r2SCAN gives amorphous Si4O5N2 with one added Ti atom (q = 0, mean over supercells) (remark: a learned potential made the glass) a q_Bader(Ti) at the starting point of migration of 1.71 e, a net magnetic moment (spin) before the hop of 1 Bohr magnetons, a distance from Ti to its nearest atom at the start of migration of 1.92 Å and a network deformation energy of the glass in the initial configuration of the diffusion hop of 7.33 eV.
RPBE//r²SCAN+rVV10 gives the reaction O-InMe2* + H2Se → O-InMe(SeH)* + CH4 (co-reactant's ligand exchange; following O-H* + InMe3 → O-InMe2* + CH4; the grafted In is bonded to one O and one OH of the surface) on α-cristobalite SiO2(101) with a single-silanol surface concentration of 4.9 × 10¹⁴ cm⁻² (calculated in a cell of 1.63 square nanometers) (remark: not checked against measurements) an adsorption energy E_ads of the reactant (negative = exothermic) of -0.09 eV, an E_rxn (non-interacting reactants to non-interacting products) of -1.41 eV, an E(separated products) − E(separated reactants) at the best site found of -1.44 eV, a ΔE (separated reactants → adsorbed products, before desorption) of -1.23 eV and a ΔE for desorption of the volatile product of -0.17 eV.
r²SCAN+rVV10 predicts that a Ru atom (in C5H5Ru; bonded to 5 C, and to 4 Ta of the surface) of the adsorbed product of the step RuCp2 → Ru(C5H5)* + C5H5* on bare (110)-oriented tantalum surface (0.81 nm⁻² coverage) (remark: the product may have lower forms) has a distance from Ru to its nearest bonded C neighbour of 2.31 Å, a Ru-C bond length (max) of 2.40 Å, a shortest Ru(adsorbate)–Ta(surface) bond length of 2.46 Å, a maximum bond length r_max(Ru–Ta_surf) of 2.80 Å and a height relative to the topmost heavy atom of the surface before adsorption of 1.7 Å.
r2SCAN gives an O atom (bonded to 1 In, 2 Ga and 1 Zn; 2.69 Å from the defect) at interstitial H (charge -1; as a hydroxyl; nearest metals Ga at 2.3 Å, Ga at 2.4 Å, In at 2.5 Å, Ga at 2.6 Å and In at 2.9 Å) in amorphous mixed oxide of indium, gallium and zinc in the atomic proportions 1:2:1 (remark: not checked against measurements; a learned potential made the glass; metals trap two of the electrons, and in HSE06 such forms are almost never as stable as charge +1; includes a lasting rearrangement of the glass; without the cell's charged background, about 0.2 eV higher per unit of positive charge; with the core hole its sign may differ) an O 1s binding energy shift in the initial-state approximation, relative to the O mean in the pristine film of 0.32 eV and an O 1s BE shift (initial state only, same atom, defective minus pristine) of -0.48 eV.